Computed values

Crystal & Symmetry & Case & Theory & Remark & Calculated band gap [eV] & measured \\
\hline
Zr3Co4Ge4 & Immm & -0.8% biaxial strain in the (001) plane & r2SCAN+rVV10 & - & 0.00 & - \\
Mg4LaY & F-43m & -4.5% biaxial strain in the (110) plane, other dimensions held & GGA-PBEsol & - & 0.00 & - \\
Ru7Ag & P4/mmm, tetragonal & - & HSE12 & - & 0.00 & - \\
Sr2SF2 & I4/mmm, tetragonal & - & M05-2X & - & 7.12 & - \\
AlTe & R3m, rhombohedral & at 4 GPa & PBEsol+D3(BJ) & doubtful: the gap is so narrow that the bands may be crossed or inverted & 0.11 & - \\
Mg2Hg2Se3Te & P-4m2, tetragonal & -1.6% biaxial strain in the (100) plane & r2SCANh & - & 1.04 & - \\
Ag4TiY & Cmmm, orthorhombic & on the lattice of YScAg4 & r²SCAN & - & 0.00 & - \\
AuKBaF6 & C2, monoclinic & on the lattice of BaAgAuF6 & HSE & doubtful: this method may have relaxed the cell to another structure than the given one & 3.55 & - \\
NiTa3 & Pm-3n, cubic & - & r2SCAN+rVV10 & - & 0.00 & - \\
MgS & R3m, rhombohedral & - & r²SCAN & - & 4.14 & - \\
SnHgAg2STe3 & Cm, monoclinic & at 2 GPa & HSE & - & 0.64 & - \\
Zn3AgRh2 & Cmmm, orthorhombic & - & optB88-vdW & - & 0.00 & - \\
SnHfCu & P63mc, hexagonal & on the lattice of CuTiSn & HISS & - & 0.00 & - \\
ScCuSe2 & P-421m & on the lattice of ScCuS2 & GAM & - & 0.67 & - \\
tetragonal YLiO2 & I41/amd, tetragonal & - & HSE & - & 5.83 & - \\
YLiRb2I6 & Fm-3m, cubic & on the lattice of Cs2LiYI6 & DSH & - & 5.40 & - \\
Rh2TiSi & Fmmm, orthorhombic & - & HSE & - & 0.00 & - \\
Cu4Zr2Se3S3 & Cm & -4.5% biaxial strain in the (001) plane & r²SCAN & - & 0.34 & - \\
RhRu & Pmmn, orthorhombic & on the lattice of RuPt & GGA-PBEsol & - & 0.00 & - \\
Cr2TaSiC4 & P3m1, trigonal & at 4.5 GPa & v2-sregTM & - & 0.00 & - \\
SnZnCu2Se4 & I-42m, tetragonal & -2.4% uniaxial strain along [110], other dimensions held & HISS & - & 1.21 & unstrained SnZnCu2Se4 (tetragonal, I-4): band gap 1.0 eV \\
InSc4AlN6 & P3m1, trigonal & - & GGA-PBEsol & - & 0.38 & - \\
delafossite InCuO2 & R-3m, rhombohedral & - & TM & - & 0.37 & - \\
Hg4SSeTe2 & R3m, rhombohedral & - & r²SCAN & - & 0.00 & - \\
InYLi2SeS3 & Pm, monoclinic & - & M06-HF & - & 6.76 & - \\
SrIrRhSe6 & P312 & - & HISS & - & 0.00 & - \\
alpha-Sn & Fd-3m, cubic & +4.5% shear strain between [110] and [001] & GGA-PBEsol & - & 0.00 & unstrained Sn (α, Fd-3m): band gap 0.0 eV (0 K) \\
CaNiAgSi2 & F222 & - & HSE & - & 0.00 & - \\
BiSbIn2O6 & Pmn21, orthorhombic & -1% uniaxial strain along [001] & HSE & - & 3.20 & - \\
NbCd2YO6 & R3, rhombohedral & - & r²SCAN & - & 3.14 & - \\
Ag2Hf2ScY & P-1, triclinic & - & HSEsol & - & 0.00 & - \\
NbTaZr2O8F2 & P2, monoclinic & - & TM & - & 3.24 & - \\